Simulation summary

CaCu2O14P4 (P-1)
functional: r²SCAN
magnetic moment: 0.00 μ_B/atom

cesium lithium gallium chloride (Cs2LiGaCl6) (P-3m1)
functional: HSE06
theoretical E_g (direct): 4.91 eV
theoretical energy gap including spin-orbit interaction: 4.90 eV

barium neodymium bismuth oxide (Ba2NdBiO6) (C2/m)
functional: r²SCAN
electron density-of-states effective mass: 0.43 m0
N_c at 300 K: 7.1e+18 cm^-3
E_CB2 − E_CB1: 3.68 eV
effective mass of a hole (m*_h): 3.1 m0
m_dh*: 4.8 m0
effective density of states in the valence band at 300 K: 2.6e+20 cm^-3

neptunium antimonide (Np2Sb) (P63/mmc)
functional: r²SCAN
avg. Bader charge (Np): 0.34 e
avg. Bader charge (Sb): -0.69 e

scandium tungsten silicide (Sc2WSi2) (P4/mbm)
functional: r²SCAN
remark: metallic, and in good metals electrons carry most of the heat
B/G: 1.39
speed of sound (longitudinal): 6.56 km/s
transverse elastic wave velocity v_t: 3.98 km/s
v_m: 4.40 km/s
θ_D: 508 K
theoretical minimum κ_L: 1.2 W/(m·K)

tantalum iron germanide (Ta4FeGe) (P4/mcc)
functional: r²SCAN
density of states at the Fermi level: 0.57 per eV per atom

MgNiF5 (C2/c)
functional: r2SCAN+U
mean atoms-in-molecules (AIM) basin volume for Mg: 4.7 Å³
mean atoms-in-molecules (AIM) basin volume for Ni: 7.0 Å³
mean atoms-in-molecules (AIM) basin volume for F: 13.8 Å³

C16H15ClN2OS (P-1)
functional: r2SCAN+rVV10
avg. Bader charge (C): 0.15 e
avg. Bader charge (H): 0.11 e
avg. Bader charge (O): -1.21 e
avg. Bader charge (N): -1.32 e
avg. Bader charge (S): -0.01 e
avg. Bader charge (Cl): -0.25 e

Cs3IO5 (Cmcm)
functional: r²SCAN
principal EFG component V_zz at the I site: -4.51 ×10²¹ V/m²
asymmetry parameter of the electric field gradient at I: 0.50
modulus of the iodine nuclear quadrupole coupling e²Qq/h: 75.0 MHz
frequency of the uppermost I NQR line: 21.5 MHz

yttrium plutonium oxide (Y6PuO12) (R-3)
functional: r2SCAN+U
formation enthalpy: -3.74 eV atom⁻¹

RbNa2PtF8 (P2/m)
functional: r²SCAN
E above hull: 40 meV atom⁻¹
E_coh: 3.52 eV atom⁻¹
ρ: 4.17 g cm⁻³
formation energy per atom including spin-orbit coupling: -2.235 eV atom⁻¹

cesium gold antimonide (Cs2Au3Sb4) (Fmmm)
functional: r2SCAN+rVV10
plasma energy: 2.51 eV
√⟨v_F²⟩: 5.87 ×10⁵ m/s
bulk resistivity × electron mean free path: 46.4 ×10⁻¹⁶ Ω m²
ω_p,min: 0.89 eV
maximum plasma frequency: 3.31 eV
product of resistivity and electron mean free path along the most favourable axis: 28.2 ×10⁻¹⁶ Ω m²